DFT results

formula; space group; system; method; result
S4SbV; C2/m, no. 12; isolated sheet, 2-layer; r²SCAN+D3(BJ); "mean distance to the nearest neighbour 2.448 Å; height between the outermost atoms 8.671 Å; mean spacing of the layers 5.779 Å"
ordered In0.2Al0.8As0.2Sb0.8; R3m, no. 160; (11-20) face, t_film = 8.7 Å; HSE06; "mean distance to the nearest neighbour 2.609 Å; distance between the film's outermost nuclei 7.662 Å; shortest distance between two atoms 2.419 Å"